tungsten trioxide (001)/SrZnF4 (001) stack by r²SCAN+rVV10 => work of separation 0.98 J/m^2, shortest distance across the interface 2.01 angstrom, interface dipole potential -0.11 eV
crystalline Ti3WN4 on amorphous ZrO2 by r²SCAN with HSE06 band edges (remark: a learned potential made the glass; doubtful) => Φ_Bp 4.325 eV
As substituting for N at the Al0.25Ga0.75N/GaN(0001) heterointerface, areal density 2.85 × 10¹⁴ cm⁻² by HSE => dopant energy on the N sublattice deep inside GaN, relative to the primary interface site 0.02 eV, relative energy for N-site substitution in the fourth GaN atomic layer (main interface site = 0) 0.00 eV, relative energy (N site in the 2nd atomic layer of GaN vs. main interface site) 0.01 eV, dopant energy on the N sublattice deep inside Al0.25Ga0.75N, relative to the primary interface site 0.33 eV
ZnxMg1−xSe (x = 0.125)/ZnSe1−xTex (x = 0.8125) heterostructure on a (001) InP substrate by HSE06+SOC => conduction-band edge of ZnSe0.1875Te0.8125 above that of Zn0.125Mg0.875Se 0.255 eV, valence-band edge of Zn0.125Mg0.875Se above that of ZnSe0.1875Te0.8125 -1.665 eV, calculated band gap E_g of Zn0.125Mg0.875Se 3.296 eV, calculated band gap E_g of ZnSe0.1875Te0.8125 1.887 eV